DFT results

DFT-LDA predicts that neutral hydrogen in an interstitial position in MgZrSi₂O₇ (C2, No. 5) (supercell of 33 atoms) has a total spin moment per cell of 0.998 Bohr magnetons and a max. atomic spin moment ms of 0.625 Bohr magnetons.
r2SCAN meta-GGA gives the neutral zinc vacancy (site 6 of 6) in HgZn₃S₄ (R3m, No. 160) (supercell of 48 atoms) (remark: doubtful: the moment doesn't fit the electron count, so bands are partly filled on this k-mesh) a total spin moment per cell of 0.777 Bohr magnetons and a max. atomic spin moment ms of 0.103 Bohr magnetons.
r2SCAN+rVV10 predicts that In substituting for Pt in Sr3CuPtO6 (C2/c) (1 in 4) (remark: not the ground state) has a total spin moment per cell of 3 Bohr magnetons and a max. atomic spin moment ms of 0.585 Bohr magnetons.
vdW-DF2 predicts that Zn substituting for Al (site 3 of 3) in Al3B3As4Sb2 (P3m1) (16.7% Zn) (remark: doubtful) has a total spin moment per cell of 0.157 Bohr magnetons and a max. atomic spin moment ms of 0.028 Bohr magnetons.